Calculated properties

According to PBEsol ΔSCF on r2SCAN+rVV10 geometries, a surface Rh atom (bonded to 9 Rh, and to Ga of the adsorbate; level with the adsorbate-free surface's top heavy atom; one of 2 alike) beside reacted GaEt3 (split into C2H5Ga (on Rh) and 2 × C2H5 (on Rh)) on bare Rh(111) surface (coverage 1.01 per nm²) (remark: its lab check passed, but had no case like this; other products may be lower) has a Rh 3d5/2 core-level binding energy (CLBE, Fermi-level reference, aligned to one measured peak) of 306.84 eV and a Rh 3d5/2 BE shift from the substrate signal of -0.38 eV.